Computed values

When R-Nb$_{2}$O$_{5}$ is calculated with r2SCAN, the bulk modulus is 159 GPa.
When BeP2 [C2/c] is calculated with r2SCAN, the bulk modulus is 95 GPa.